* Mo$_2$WNbSi$_8$ (space group I4/mmm, No. 139), neutral v$_\text{Si}$ (next to 4 Mo, 1 Nb and 5 Si), 24 atoms per supercell: WC DOS near E$_F$ (about ±0.4 eV) 0.382 states/eV per atom
* In$_3$Al$_5$Pt$_6$Si (space group R3, No. 146): MS-B86bl DOS near E$_F$ (about ±0.4 eV) 0.188 states/eV per atom, excess enthalpy over a mechanical mixture of R$\bar{3}$ Pt$_6$In$_8$Si and R$\bar{3}$ Pt$_6$Al$_8$Si 44.72 meV atom⁻¹
* TiZr$_4$N$_5$ (space group I4/m, No. 87): r2SCAN meta-GGA DOS near E$_F$ (about ±0.2 eV) 0.390 states/eV per atom
* Ir$_3$Ti$_2$Ca (space group P4/mmm, No. 123), neutral Ca$_\text{i}$, 54-site supercell, all Δμ = 0 relative to the elemental phases: GGA-PBEsol formation energy E$_f$ 5.63 eV
* cubic SrTiO3 (space group Pm-3m): r2SCAN meta-GGA a-axis lattice constant 3.913 Å; vs expt.: a = 3.9 Å (cubic)
* Ti$_{10}$SiGe (space group C2/m, No. 12): AM05 (remark: doubtful: it includes the strain energy of another functional's geometry) excess enthalpy over a mechanical mixture of Cmmm Ti$_5$Si and Cmmm Ti$_5$Ge 0.919 meV atom⁻¹
* (100) AlCo$_2$Zr$_2$ surface (space group P4/mbm, No. 127), 13.7 Å thin film: GGA-PBEsol DOS near E$_F$ (about ±0.2 eV) 0.877 states/eV per atom
* ZnCr$_2$C (space group P6$_3$/mmc, No. 194), neutral v$_\text{Zn}$, 32 atoms per supercell: r2SCAN meta-GGA mean radial displacement of the defect's first coordination shell (positive outward) -0.006 Å, maximum host-atom displacement 0.056 Å
* (110) AlCuNiCo surface (space group F$\bar{4}$3m, No. 216), 6.0 Å thin film: GGA-PBEsol DOS near E$_F$ (about ±0.2 eV) 0.998 states/eV per atom, DOS spin polarization near E$_F$ -47.96 %, largest atomic spin magnetic moment 1.075 μ_B
* Fe$_4$As$_4$TeSe$_3$ (space group P1, No. 1): HSE06 hybrid DFT formation energy per atom -0.06 eV/atom
* ScMoO2 (space group R-3m), (11-20) surface, 7.6 Å film: r2SCAN meta-GGA nearest-neighbor distance averaged over all atoms 2.016 Å, vertical distance between the film's topmost and bottommost nuclei 6.130 Å, shortest interatomic distance d$_{min}$ 1.961 Å
* In$_4$PAsBi$_2$ (space group Amm2, No. 38): optPBE-vdW formation energy per atom -0.04 eV/atom
* ZnCd$_3$S$_3$Te (space group P3m1, No. 156): HSE06 hybrid DFT formation energy per atom -0.71 eV/atom
* AlB$_2$PAs$_2$ (space group Imm2, No. 44): AM05 computed max. energy gap near E$_F$ 0.669 eV, computed HOMO-LUMO gap 0.669 eV
* gray arsenic, nanosheet, 1L nanosheet: r2SCAN+D3(BJ) CBM depth below vacuum 3.72 eV
* Fe2CuAl2Ga (space group I4/mmm): SevenNet-0 (machine-learned potential) elastic Debye temperature θ$_D$ 324.2 K